At the GGA-PBEsol level, a thin (110)-oriented layer of Ti-Mo-Mn compound Ti2MoMn3 (with a thickness of about 8 Å) shows a theoretical energy gap of 0.00 eV.
According to r2SCAN+rVV10, a Fe_Ni center in Rh-Ni-Cu-Al compound RhNiCu2Al4 (C2, No. 5) (1/4 substitution) has a N(E) within ~0.4 eV of EF of 0.312 states/eV per atom, a degree of spin polarisation around EF of -1.15 %, a net spin magnetisation per cell of 1.387 μB and a maximum local spin moment of 1.649 μB.
According to HSE, Sr2AgB2S6 (C2/m, No. 12) (remark: doubtful: it includes the strain energy of another functional's geometry) has a formation energy per atom of -1.03 eV per atom.
According to HSE, Sr4PbSe5 (strontium lead selenide) (I4/m, No. 87) has a formation energy per atom of -1.93 eV per atom.